| Crystal | Symmetry | Case | Method | Result |
|---|---|---|---|---|
| SrPbF4 | R-3m | (11-20) face, 6.3 Å thick layer | DFT (PBE) | surface energy 0.41 J m⁻² |
| Cs2BrCl | P4/mmm | - | DFT (PBEsol) | volume 36.1 Å³/atom |